Interstitial H in SrLa2O4 [Fd-3m] was studied in r²SCAN with HSE06 band edges, where its transition level above valence band (+1/-1) equals 3.54 eV and its transition level below conduction band (+1/-1) equals 1.61 eV.
Interstitial H in 2H-WS2 [P63/mmc] was studied in r2SCAN, where its transition level above valence band (+1/0) equals 0.81 eV and its transition level above valence band (0/-1) equals 0.89 eV.
N substituting for Se (NSe) in 3R-MoSeS [R3m, rhombohedral] was studied in r²SCAN+rVV10 with HSE06 band edges, where its transition level above valence band (0/-1) equals 0.08 eV and its transition level below conduction band (0/-1) equals 1.30 eV.
B vacancy in Ba2Sc2(B2O5)(BO3)2 [C2/c] (site 8f at 0.05 0.33 0.91) was studied in HSE06, where its transition level above valence band (+2/+1) equals 0.27 eV, its transition level below conduction band (+2/+1) equals 5.05 eV, its transition level above valence band (+1/0) equals 1.66 eV, its transition level below conduction band (+1/0) equals 3.66 eV, its transition level above valence band (0/-1) equals 2.34 eV and its transition level below conduction band (0/-1) equals 2.98 eV.
N substituting for S (NS) in Ba<sub>2</sub>HfSe<sub>2</sub>S<sub>2</sub> [I4/mmm, tetragonal] was studied in HSE06, where its transition level above valence band (0/-1) equals 0.41 eV and its transition level below conduction band (0/-1) equals 1.00 eV.
Within r²SCAN with HSE06 band edges, the H interstitial (H<sub>i</sub>) in garnet-type Ca<sub>3</sub>In<sub>2</sub>Si<sub>3</sub>O<sub>12</sub> is found to have a transition level above valence band (+1/-1) of 3.99 eV and a transition level below conduction band (+1/-1) of 1.68 eV.
A F–Hf defect pair (FO–HfZr) in monoclinic ZrO<sub>2</sub> [P2<sub>1</sub>/c, monoclinic] was studied in HSE06, where its transition level above valence band (+1/0) equals 5.09 eV and its transition level below conduction band (+1/0) equals 0.12 eV.
Mg on Y's site in Ba2YGaTe5 [Cmc21] was studied in r²SCAN+rVV10 with HSE06 band edges, where its transition level above valence band (0/-1) equals 0.24 eV and its transition level below conduction band (0/-1) equals 0.84 eV.
A Se–Zn defect pair (SeSi–ZnSi) in diamond cubic Si was studied in HSE06, where its transition level above valence band (+1/0) equals 0.04 eV and its transition level below conduction band (+1/0) equals 1.10 eV.
Within r²SCAN+rVV10 with HSE06 band edges, Re substituting for Mo (ReMo) in 2H-MoSe<sub>2</sub> (remark: The perfect crystal gains by a distortion that a defect or a carrier set off in another calculation, so it is probably unstable at 0 K, and these numbers are for the undistorted form) is found to have a transition level above valence band (+1/0) of 0.97 eV, a transition level below conduction band (+1/0) of 0.51 eV, a transition level above valence band (0/-1) of 1.38 eV and a transition level below conduction band (0/-1) of 0.09 eV.
Within DD-RSH-CAM, Sn substituting for In (SnIn) in barium indium oxide BaIn<sub>2</sub>O<sub>4</sub> [P2<sub>1</sub>/c, monoclinic] (site 4e at 0.08 0.24 0.19) is found to have a transition level above valence band (+1/0) of 3.91 eV and a transition level below conduction band (+1/0) of 0.00 eV.
Within HSE06, Se on W's site in WSeS [P-6m2] (site 1d at 1/3 2/3 0.5) is found to have a transition level above valence band (+1/0) of 0.22 eV, a transition level below conduction band (+1/0) of 0.95 eV, a transition level above valence band (0/-1) of 1.08 eV and a transition level below conduction band (0/-1) of 0.09 eV.
Within HSE06, a F–Y defect pair (FO–YHf) in hafnon (HfSiO<sub>4</sub>) (remark: the host may rearrange around F_O–Y_Hf(-2)) is found to have a transition level above valence band (0/-2) of 5.84 eV and a transition level below conduction band (0/-2) of 1.40 eV.
A B–Ti defect pair (BSi–TiSi) in β-Si<sub>3</sub>N<sub>4</sub> [P6<sub>3</sub>/m, hexagonal] was studied in HSE06, where its transition level above valence band (0/-1) equals 0.79 eV, its transition level below conduction band (0/-1) equals 4.99 eV, its transition level above valence band (-1/-2) equals 4.08 eV and its transition level below conduction band (-1/-2) equals 1.69 eV.
Sm substituting for W (SmW) in W<sub>2</sub>MoSe<sub>2</sub>S<sub>4</sub> [P-6m2, hexagonal] was studied in r²SCAN+rVV10 with HSE06 band edges (remark: further charges may be stable; 4f levels left out), where its transition level above valence band (0/-1) equals 0.28 eV and its transition level below conduction band (0/-1) equals 1.20 eV.
Within r2SCAN, a Fe–F defect pair (Fe<sub>Ga</sub>–F<sub>i</sub>) in wurtzite GaN [P6<sub>3</sub>mc, hexagonal] (remark: Fe_Ga–F_i(+1) can rearrange into a lower defect; Fe_Ga–F_i can rearrange into a lower defect) is found to have a transition level above valence band (+1/0) of -0.06 eV.